Simulation summary

Formula; Symmetry; Functional; Incompressibility [GPa]
AgAuIn2Te8; P-1, triclinic; MACE-MPA-0 (machine-learned potential); 28
MoMnFeGa; F-43m, cubic; MACE-MPA-0 (machine-learned potential); 197